First-principles data

compound, system, theory, remark, result
"amorphous mixed oxide of indium, gallium and zinc in the atomic proportions 1:2:1", "Ga atom (bonded to 6 O; to 5 O without the defect; 3.37 Å from the defect) at interstitial H (charge -1; as H on metal; nearest metals Zn at 1.7 Å, Ga at 1.9 Å, Ga at 2.5 Å, Ga at 2.8 Å and Zn at 3.1 Å)", r²SCAN, such values missed their lab check; a learned potential made the glass; usually not the lowest form at this charge; includes a lasting rearrangement of the glass, ⁷¹Ga quadrupole coupling constant (C_Q) -7.7 MHz; η (EFG) 0.43
amorphous InGaZnO4 of low density (5.53 g/cm³), "Ga atom (bonded to 4 O; 3.95 Å from the defect) at interstitial H (charge -1; as a hydroxyl; nearest metals Ga at 2.4 Å, In at 2.6 Å, In at 2.7 Å, Ga at 2.7 Å and Ga at 2.9 Å)", HSE06 on r2SCAN geometries, "such values missed their lab check; a learned potential made the glass; metals trap two of the electrons, and in HSE06 such forms are almost never as stable as charge +1", ⁷¹Ga quadrupole coupling constant (C_Q) -20.4 MHz
"amorphous mixed oxide of indium, gallium and zinc in the atomic proportions 2:2:1", "Ga atom (bonded to 4 O at 1.79 to 1.88 Å), sample 3, generated by quenching, no defect introduced", r²SCAN, such values missed their lab check; a learned potential made the glass, ⁷¹Ga quadrupole coupling constant (C_Q) -24.4 MHz; η (EFG) 0.60
amorphous In-Ga mixed oxide with a molar In-to-Ga ratio of 1:1, "Ga atom (bonded to 5 O at 1.85 to 2.09 Å), sample 3, generated by quenching, no defect introduced", r²SCAN, such values missed their lab check; a learned potential made the glass, ⁷¹Ga quadrupole coupling constant (C_Q) -19.5 MHz; η (EFG) 0.77
amorphous Ga-Zn oxide (Ga:Zn = 1:1), "Ga atom (bonded to 4 O at 1.81 to 1.86 Å), defect-free, quenched sample 1", LAK on r2SCAN geometries, such values missed their lab check; a learned potential made the glass, ⁷¹Ga quadrupole coupling constant (C_Q) -8.8 MHz
Ga2O3 (amorphous), "Ga atom (bonded to 5 O at 1.84 to 2.01 Å), sample 4, generated by quenching, no defect introduced", HSE06 on r2SCAN geometries, such values missed their lab check; a learned potential made the glass, ⁷¹Ga quadrupole coupling constant (C_Q) -11.0 MHz
"amorphous mixed oxide of indium, gallium and zinc in the atomic proportions 1:1:2", "Ga atom (bonded to 4 O at 1.82 to 1.88 Å), sample 2, generated by quenching, no defect introduced", HSE06 on r2SCAN geometries, such values missed their lab check; a learned potential made the glass, ⁷¹Ga quadrupole coupling constant (C_Q) 16.5 MHz
amorphous In-Ga mixed oxide with a molar In-to-Ga ratio of 3:1, "Ga atom (bonded to 5 O at 1.87 to 2.15 Å), sample 1, generated by quenching, no defect introduced", LAK on r2SCAN geometries, such values missed their lab check; a learned potential made the glass, ⁷¹Ga quadrupole coupling constant (C_Q) -9.6 MHz
"amorphous mixed oxide of indium, gallium and zinc in the atomic proportions 3:1:2", "Ga atom (bonded to 4 O; 2.49 Å from the defect) at an O vacancy holding two H (charge +2; as one H on metal and a hydroxyl; the missing O was bonded to 2 In, 1 Ga and 1 Zn; nearest metals In at 2.0 Å, In at 2.2 Å, Ga at 2.2 Å, Zn at 2.9 Å and Ga at 3.4 Å)", HSE06 on r2SCAN geometries, such values missed their lab check; a learned potential made the glass, ⁷¹Ga quadrupole coupling constant (C_Q) -12.5 MHz
amorphous In-Ga-Zn oxide (In:Ga:Zn = 2:3:1), "Ga atom (bonded to 4 O at 1.84 to 1.85 Å), defect-free, quenched sample 2", LAK on r2SCAN geometries, such values missed their lab check; a learned potential made the glass, ⁷¹Ga quadrupole coupling constant (C_Q) 10.9 MHz
amorphous In-Ga-Zn oxide (In:Ga:Zn = 2:1:1), "Ga atom (neighbours O at 1.83, 1.87 and 1.92 Å; H at 1.60 Å; nearest metal In at 2.97 Å; 1.6 Å from the defect) at an O vacancy holding one H (charge +1; as H on metal; the missing O was bonded to 1 In, 1 Ga and 1 Zn; nearest metals Ga at 1.8 Å, In at 2.3 Å, Zn at 2.6 Å, Ga at 3.3 Å and Zn at 3.5 Å)", r²SCAN, such values missed their lab check; a learned potential made the glass, ⁷¹Ga quadrupole coupling constant (C_Q) 21.6 MHz; η (EFG) 0.50
"amorphous mixed oxide of indium, gallium and zinc in the atomic proportions 1:3:2", "Ga atom (bonded to 4 O; 3.98 Å from the defect) at an O vacancy holding one H (charge -1; as H on metal; the missing O was bonded to 1 In and 2 Ga; nearest metals Ga at 1.5 Å, Ga at 1.7 Å, In at 2.7 Å, Zn at 3.1 Å and In at 3.5 Å)", LAK on r2SCAN geometries, "such values missed their lab check; a learned potential made the glass; metals trap two of the electrons, and in HSE06 such forms are almost never as stable as charge +1", ⁷¹Ga quadrupole coupling constant (C_Q) 9.5 MHz